DFT results

trigonal In$_3$Te$_2$(0001) (P$\bar{3}$m1) by r²SCAN+rVV10 → work function 3.97 eV
monoclinic TbY$_2$Au$_2$As$_4$(001) (C2/m) by r2SCAN → work function 5.27 eV